First-principles data

compound  method  remark  0 K thermochemical threshold energy [eV]
gas-phase DEA reaction GeH₃(NCO) + e⁻ → GeH₂(NCO)⁻ + H  CCSD(T)//ωB97X-D3(BJ)  not checked against measurements  1.13
dissociative electron attachment to gas-phase SiFClBr yielding Br⁻ and SiFCl  r2SCAN-D4//ωB97X-D3(BJ)  not checked against measurements  -0.92